crystal, symmetry, theory, magnetic moment per atom [Bohr magnetons per atom]
K2OsBr6, Fm-3m, RPBE, 0.2
orthorhombic Sn2Co2CuAg3, Amm2, DFT (LDA), 0.2